## amorphous phase of InGaZnO₄ (270 K/ps quench), Zn atom (bonded to 4 O; 2.48 Å from the defect) at interstitial H (charge -1; as a hydroxyl; nearest metals Zn at 2.4 Å, Zn at 2.5 Å, In at 2.7 Å, In at 2.8 Å and Ga at 3.2 Å)
r²SCAN results
remark: not checked against measurements; a learned potential made the glass; metals trap two of the electrons, and in HSE06 such forms are almost never as stable as charge +1; without the cell's charged background, about 0.2 eV higher per unit of positive charge; with the core hole its sign may differ
initial-state Zn 1s core-level shift (CLS) from the mean Zn binding energy in the defect-free film: 0.11 eV
ΔEB(Zn 1s, initial state) with respect to the same site in the defect-free cell: 0.02 eV

## amorphous indium gallium zinc oxide with an atomic ratio of In:Ga:Zn = 2:1:3, Zn atom (bonded to 5 O; to 6 O without the defect; 2.62 Å from the defect) at an O vacancy (charge 0; the missing O was bonded to 1 In, 1 Ga and 2 Zn; nearest metals Ga at 1.7 Å, In at 1.9 Å, Zn at 2.0 Å, Zn at 2.6 Å and Ga at 2.8 Å)
r²SCAN results
remark: not checked against measurements; a learned potential made the glass; it may ionize in a larger cell; with the core hole its sign may differ
initial-state Zn 1s core-level shift (CLS) from the mean Zn binding energy in the defect-free film: -0.31 eV
ΔEB(Zn 1s, initial state) with respect to the same site in the defect-free cell: 0.16 eV

## amorphous In-Ga-Zn oxide (In:Ga:Zn = 1:2:1), Zn atom (bonded to 4 O and 1 H; to 5 O without the defect; 1.86 Å from the defect) at an O vacancy holding one H (charge +1; as H on metal; the missing O was bonded to 1 In, 1 Ga and 1 Zn; nearest metals Ga at 1.7 Å, Zn at 1.9 Å, In at 2.9 Å, Zn at 3.5 Å and Ga at 3.5 Å)
r²SCAN results
remark: not checked against measurements; a learned potential made the glass; includes a lasting rearrangement of the glass; without the cell's charged background, about 0.2 eV higher per unit of positive charge; with the core hole its sign may differ
initial-state Zn 1s core-level shift (CLS) from the mean Zn binding energy in the defect-free film: 0.56 eV
ΔEB(Zn 1s, initial state) with respect to the same site in the defect-free cell: 0.78 eV

## non-crystalline In-Zn oxide of metal composition In:Zn = 1:3, Zn atom (bonded to 4 O; 2.47 Å from the defect) at interstitial H (charge -1; as a hydroxyl; nearest metals In at 2.4 Å, Zn at 2.5 Å, Zn at 2.6 Å, Zn at 2.8 Å and Zn at 2.9 Å)
r²SCAN results
remark: not checked against measurements; a learned potential made the glass; it may ionize in a larger cell; metals trap two of the electrons, and in HSE06 such forms are almost never as stable as charge +1; includes a lasting rearrangement of the glass; without the cell's charged background, about 0.2 eV higher per unit of positive charge; with the core hole its sign may differ
initial-state Zn 1s core-level shift (CLS) from the mean Zn binding energy in the defect-free film: 0.24 eV
ΔEB(Zn 1s, initial state) with respect to the same site in the defect-free cell: -0.01 eV

## non-crystalline In-Zn oxide of metal composition In:Zn = 1:5, Zn atom (bonded to 4 O; 3.07 Å from the defect) at interstitial H (charge -1; as a hydroxyl; nearest metals Zn at 2.3 Å, Zn at 2.3 Å, Zn at 2.6 Å, Zn at 2.7 Å and Zn at 2.9 Å)
r²SCAN results
remark: not checked against measurements; a learned potential made the glass; it may ionize in a larger cell; metals trap two of the electrons, and in HSE06 such forms are almost never as stable as charge +1; without the cell's charged background, about 0.2 eV higher per unit of positive charge; with the core hole its sign may differ
initial-state Zn 1s core-level shift (CLS) from the mean Zn binding energy in the defect-free film: 0.08 eV
ΔEB(Zn 1s, initial state) with respect to the same site in the defect-free cell: -0.17 eV

## amorphous indium gallium zinc oxide with an atomic ratio of In:Ga:Zn = 5:1:3, Zn atom (bonded to 5 O; 3.82 Å from the defect) at an O vacancy holding two H (charge +2; as one H on metal and a hydroxyl; the missing O was bonded to 3 In and 1 Ga; nearest metals Ga at 1.8 Å, In at 2.3 Å, In at 2.3 Å, In at 2.3 Å and In at 3.5 Å)
r²SCAN results
remark: not checked against measurements; a learned potential made the glass; without the cell's charged background, about 0.2 eV higher per unit of positive charge; with the core hole its sign may differ
initial-state Zn 1s core-level shift (CLS) from the mean Zn binding energy in the defect-free film: -0.02 eV
ΔEB(Zn 1s, initial state) with respect to the same site in the defect-free cell: 0.10 eV

## amorphous In-Ga-Zn oxide (In:Ga:Zn = 1:3:6), Zn atom (bonded to 3 O and 1 H; to 4 O without the defect; 1.78 Å from the defect) at an O vacancy holding two H (charge +2; as one H on metal and a hydroxyl; the missing O was bonded to 1 Ga and 3 Zn; nearest metals Ga at 1.7 Å, Zn at 2.0 Å, Zn at 2.1 Å, Zn at 2.4 Å and Ga at 3.3 Å)
r²SCAN results
remark: not checked against measurements; a learned potential made the glass; includes a lasting rearrangement of the glass; without the cell's charged background, about 0.2 eV higher per unit of positive charge; with the core hole its sign may differ
initial-state Zn 1s core-level shift (CLS) from the mean Zn binding energy in the defect-free film: 0.84 eV
ΔEB(Zn 1s, initial state) with respect to the same site in the defect-free cell: 0.83 eV

## non-crystalline Ga-Zn oxide of metal composition Ga:Zn = 1:5, Zn atom (bonded to 3 O and 1 H; to 4 O without the defect; 1.71 Å from the defect) at an O vacancy holding two H (charge 0; as two H on metals; the missing O was bonded to 2 Ga and 1 Zn; nearest metals Ga at 1.7 Å, Zn at 1.9 Å, Ga at 2.9 Å, Zn at 3.4 Å and Zn at 3.6 Å)
r²SCAN results
remark: not checked against measurements; a learned potential made the glass; includes a lasting rearrangement of the glass; with the core hole its sign may differ
initial-state Zn 1s core-level shift (CLS) from the mean Zn binding energy in the defect-free film: 0.19 eV
ΔEB(Zn 1s, initial state) with respect to the same site in the defect-free cell: -0.02 eV

## non-crystalline Ga-Zn oxide of metal composition Ga:Zn = 1:1, Zn atom (bonded to 4 O; 2.84 Å from the defect) at an O vacancy (charge +2; the missing O was bonded to 2 Ga and 2 Zn; nearest metals Ga at 1.8 Å, Ga at 2.4 Å, Zn at 2.5 Å, Zn at 2.8 Å and Zn at 2.8 Å)
r²SCAN results
remark: not checked against measurements; a learned potential made the glass; includes a lasting rearrangement of the glass; without the cell's charged background, about 0.2 eV higher per unit of positive charge; with the core hole its sign may differ
initial-state Zn 1s core-level shift (CLS) from the mean Zn binding energy in the defect-free film: 0.07 eV
ΔEB(Zn 1s, initial state) with respect to the same site in the defect-free cell: -0.15 eV

## amorphous indium gallium zinc oxide with an atomic ratio of In:Ga:Zn = 2:1:1, Zn atom (bonded to 4 O; 3.53 Å from the defect) at an O vacancy holding one H (charge +1; as H on metal; the missing O was bonded to 1 In, 1 Ga and 2 Zn; nearest metals In at 1.9 Å, Zn at 2.0 Å, Zn at 2.1 Å, Ga at 2.2 Å and Ga at 3.6 Å)
r²SCAN results
remark: not checked against measurements; a learned potential made the glass; without the cell's charged background, about 0.2 eV higher per unit of positive charge; with the core hole its sign may differ
initial-state Zn 1s core-level shift (CLS) from the mean Zn binding energy in the defect-free film: -0.24 eV
ΔEB(Zn 1s, initial state) with respect to the same site in the defect-free cell: -0.25 eV

## non-crystalline Ga-Zn oxide of metal composition Ga:Zn = 1:2, Zn atom (bonded to 4 O; 3.83 Å from the defect) at an O vacancy (charge 0; the missing O was bonded to 2 Ga and 1 Zn; nearest metals Ga at 1.5 Å, Ga at 1.6 Å, Zn at 2.0 Å, Zn at 2.7 Å and Zn at 3.6 Å)
r²SCAN results
remark: not checked against measurements; a learned potential made the glass; with the core hole its sign may differ
initial-state Zn 1s core-level shift (CLS) from the mean Zn binding energy in the defect-free film: 0.21 eV
ΔEB(Zn 1s, initial state) with respect to the same site in the defect-free cell: -0.02 eV

## amorphous indium gallium zinc oxide with an atomic ratio of In:Ga:Zn = 3:1:1, Zn atom (bonded to 4 O; 2.82 Å from the defect) at interstitial H (charge +1; as a hydroxyl; nearest metals Zn at 2.5 Å, In at 2.7 Å, Zn at 2.7 Å, In at 2.8 Å and Zn at 2.8 Å)
r²SCAN results
remark: not checked against measurements; a learned potential made the glass; without the cell's charged background, about 0.2 eV higher per unit of positive charge; with the core hole its sign may differ
initial-state Zn 1s core-level shift (CLS) from the mean Zn binding energy in the defect-free film: 0.44 eV
ΔEB(Zn 1s, initial state) with respect to the same site in the defect-free cell: -0.13 eV

## amorphous indium gallium zinc oxide with an atomic ratio of In:Ga:Zn = 1:3:2, Zn atom (bonded to 4 O; 3.25 Å from the defect) at interstitial H (charge -1; as a hydroxyl; nearest metals Ga at 2.3 Å, Zn at 2.6 Å, Ga at 2.7 Å, Zn at 2.9 Å and Zn at 3.3 Å)
r²SCAN results
remark: not checked against measurements; a learned potential made the glass; metals trap two of the electrons, and in HSE06 such forms are almost never as stable as charge +1; without the cell's charged background, about 0.2 eV higher per unit of positive charge; with the core hole its sign may differ
initial-state Zn 1s core-level shift (CLS) from the mean Zn binding energy in the defect-free film: 0.16 eV
ΔEB(Zn 1s, initial state) with respect to the same site in the defect-free cell: -0.07 eV

## non-crystalline In-Zn oxide of metal composition In:Zn = 1:2, Zn atom (bonded to 4 O; 3.66 Å from the defect) at interstitial H (charge +1; as a hydroxyl; nearest metals Zn at 2.3 Å, In at 2.6 Å, In at 2.8 Å, In at 2.9 Å and Zn at 3.2 Å)
r²SCAN results
remark: not checked against measurements; a learned potential made the glass; without the cell's charged background, about 0.2 eV higher per unit of positive charge; with the core hole its sign may differ
initial-state Zn 1s core-level shift (CLS) from the mean Zn binding energy in the defect-free film: 0.04 eV
ΔEB(Zn 1s, initial state) with respect to the same site in the defect-free cell: 0.02 eV

## amorphous indium gallium zinc oxide with an atomic ratio of In:Ga:Zn = 2:1:2, Zn atom (bonded to 4 O; 2.59 Å from the defect) at interstitial H (charge -1; as a hydroxyl; nearest metals Zn at 2.6 Å, In at 2.7 Å, In at 2.7 Å, Zn at 2.9 Å and In at 2.9 Å)
r²SCAN results
remark: not checked against measurements; a learned potential made the glass; it may ionize in a larger cell; metals trap two of the electrons, and in HSE06 such forms are almost never as stable as charge +1; without the cell's charged background, about 0.2 eV higher per unit of positive charge; with the core hole its sign may differ
initial-state Zn 1s core-level shift (CLS) from the mean Zn binding energy in the defect-free film: 0.11 eV
ΔEB(Zn 1s, initial state) with respect to the same site in the defect-free cell: 0.02 eV

## amorphous indium gallium zinc oxide with an atomic ratio of In:Ga:Zn = 1:1:4, Zn atom (bonded to 4 O; 3.29 Å from the defect) at interstitial H (charge +1; as a hydroxyl; nearest metals Ga at 2.5 Å, Zn at 2.5 Å, Zn at 2.6 Å, Zn at 2.7 Å and In at 2.8 Å)
r²SCAN results
remark: not checked against measurements; a learned potential made the glass; without the cell's charged background, about 0.2 eV higher per unit of positive charge; with the core hole its sign may differ
initial-state Zn 1s core-level shift (CLS) from the mean Zn binding energy in the defect-free film: -0.22 eV
ΔEB(Zn 1s, initial state) with respect to the same site in the defect-free cell: 0.01 eV

## amorphous In-Ga-Zn oxide (In:Ga:Zn = 1:1:2), Zn atom (bonded to 4 O; 2.95 Å from the defect) at an O vacancy holding two H (charge 0; as two H on metals; the missing O was bonded to 2 In and 2 Zn; nearest metals Zn at 1.8 Å, In at 2.2 Å, In at 2.4 Å, Zn at 3.0 Å and Ga at 3.4 Å)
r²SCAN results
remark: not checked against measurements; a learned potential made the glass; with the core hole its sign may differ
initial-state Zn 1s core-level shift (CLS) from the mean Zn binding energy in the defect-free film: 0.34 eV
ΔEB(Zn 1s, initial state) with respect to the same site in the defect-free cell: 0.30 eV

## amorphous indium gallium zinc oxide with an atomic ratio of In:Ga:Zn = 5:1:6, Zn atom (bonded to 5 O; to 4 O without the defect; 3.64 Å from the defect) at an O vacancy (charge +2; the missing O was bonded to 1 In and 3 Zn; nearest metals Zn at 2.0 Å, In at 2.3 Å, Zn at 2.4 Å, Zn at 2.5 Å and In at 3.6 Å)
r²SCAN results
remark: not checked against measurements; a learned potential made the glass; without the cell's charged background, about 0.2 eV higher per unit of positive charge; with the core hole its sign may differ
initial-state Zn 1s core-level shift (CLS) from the mean Zn binding energy in the defect-free film: 0.06 eV
ΔEB(Zn 1s, initial state) with respect to the same site in the defect-free cell: 0.06 eV

## amorphous Ga-Zn oxide (Ga:Zn = 2:1), Zn atom (bonded to 4 O; 3.14 Å from the defect) at an O vacancy (charge +2; the missing O was bonded to 1 Ga and 2 Zn; nearest metals Ga at 1.9 Å, Zn at 2.9 Å, Ga at 2.9 Å, Zn at 3.0 Å and Zn at 3.1 Å)
r²SCAN results
remark: not checked against measurements; a learned potential made the glass; without the cell's charged background, about 0.2 eV higher per unit of positive charge; with the core hole its sign may differ
initial-state Zn 1s core-level shift (CLS) from the mean Zn binding energy in the defect-free film: 0.38 eV
ΔEB(Zn 1s, initial state) with respect to the same site in the defect-free cell: 0.39 eV

## amorphous indium gallium zinc oxide with an atomic ratio of In:Ga:Zn = 2:2:1, Zn atom (bonded to 4 O and 1 H; to 4 O without the defect; 1.68 Å from the defect) at interstitial H (charge -1; as H on metal; nearest metals Ga at 1.7 Å, Zn at 1.7 Å, In at 3.0 Å, Ga at 3.0 Å and In at 3.2 Å)
r²SCAN results
remark: not checked against measurements; a learned potential made the glass; usually not the lowest form at this charge; includes a lasting rearrangement of the glass; without the cell's charged background, about 0.2 eV higher per unit of positive charge; with the core hole its sign may differ
initial-state Zn 1s core-level shift (CLS) from the mean Zn binding energy in the defect-free film: 0.13 eV
ΔEB(Zn 1s, initial state) with respect to the same site in the defect-free cell: 0.10 eV